Calculated properties

Within harmonic transition-state theory on RPBE//rev-vdW-DF2, the reaction CH3C(CH3)N* → CH3C(CH2)N* + H* on Al/Ni-terminated NiAl(110) is found to have a log10 of the forward rate coefficient in s⁻¹ at 200 °C of 3.9, a log10 of the forward rate coefficient in s⁻¹ at 300 °C of 5.6, a log10 of the forward rate coefficient in s⁻¹ at 400 °C of 6.7 and a log10 of the reverse reaction rate per site in s⁻¹ at unit coverages and 300 °C of 9.6. Within harmonic transition-state theory on rev-vdW-DF2, the CH3C(CH)CH2 + O → CH2C(CH)CH2 + OH reaction with all species adsorbed on Ru(10-15) (remark: this method missed its lab check on barriers) is found to have a log10 k_fwd (s⁻¹ per site, unit coverages) at 200 °C of -1.8, a log10 k_fwd (s⁻¹ per site, unit coverages) at 300 °C of 0.6, a log10 k_fwd (s⁻¹ per site, unit coverages) at 400 °C of 2.4 and a log10 of the reverse reaction rate per site in s⁻¹ at unit coverages and 300 °C of -1.7.